Computed values

Task: estimate the r2SCAN meta-GGA result for cubic Li<sub>4</sub>TlF<sub>7</sub> in F-43m, no. 216.
Answer: mean phonon frequency (Li) 444 cm-1, mean phonon frequency (Tl) 114 cm-1 and mean phonon frequency (F) 260 cm-1

Q: What does r2SCAN meta-GGA give for orthorhombic Ba<sub>2</sub>Cu<sub>2</sub>O<sub>5</sub> in Pna2<sub>1</sub>, no. 33 (at T = 300 K)?
A: The lattice thermal conductivity within one 100 nm grain (a) is 1.6 W/(m K), the lattice thermal conductivity within one 100 nm grain (b) is 1.8 W/(m K) and the lattice thermal conductivity within one 100 nm grain (c) is 1.6 W/(m K).

Task: estimate the r²SCAN + spin-orbit coupling result for conduction electrons in trigonal CsAu<sub>3</sub>Se<sub>2</sub> in P-3m1, no. 164.
Answer: Seebeck coefficient at 600 K (doping 1e+18 per cm³) -621 μV/K, Seebeck coefficient at 600 K (doping 1e+19 per cm³) -423 μV/K, Seebeck coefficient at 600 K (doping 1e+20 per cm³) -235 μV/K and Seebeck coefficient at 600 K (doping 1e+21 per cm³) -93 μV/K

Q: What does r²SCAN+rVV10 give for monoclinic Ge<sub>2</sub>SiSe<sub>4</sub> in P2<sub>1</sub>/c, no. 14?
A: The rms displacement at 298 K (Ge, a) is 0.144 Å, the rms displacement at 298 K (Ge, b) is 0.137 Å, the rms displacement at 298 K (Ge, c) is 0.147 Å, the rms displacement at 298 K (Si, a) is 0.116 Å, the rms displacement at 298 K (Si, b) is 0.117 Å and the rms displacement at 298 K (Si, c) is 0.112 Å.